DFT results

With r2SCAN+DMFT at 600 K, we obtain for Sr2NiRh3O8 in R-3m, no. 166 (double counting: following, bands: r2scan, kelvin: 600) (remark: with mostly assumed scattering) a DMFT power factor in the paramagnetic state at 600 K of 2.4 μW/(cm K²) and a κel (DMFT, PM phase, T = 600 K) of 0.8 W/m-K.
With r2SCAN+DMFT at 600 K with J = 1.1 eV and a fixed double counting, we obtain for SrMn2GaAs3 in R3m, no. 160 (j: 1.1, double counting: fixed, bands: r2scan, kelvin: 600) (remark: with mostly assumed scattering, and sensitive to the k-mesh) a DMFT power factor in the paramagnetic state at 600 K of 1.8 μW/(cm K²).
Calculations on MnPdCu6 in Fm-3m, no. 225 (double counting: fixed, bands: r2scan, kelvin: 600) with r2SCAN+DMFT at 600 K with a fixed double counting (remark: sensitive to the assumed scattering) yield a DMFT power factor in the paramagnetic state at 600 K of 35.8 μW/(cm K²).
With PBEsol+DMFT at 600 K with a fixed double counting, we obtain for CoPt3 in Cmmm, no. 65 (double counting: fixed, bands: pbesol, kelvin: 600) (remark: with mostly assumed scattering) a DMFT power factor in the paramagnetic state at 600 K of 0.7 μW/(cm K²) and a κel (DMFT, PM phase, T = 600 K) of 58.5 W/m-K.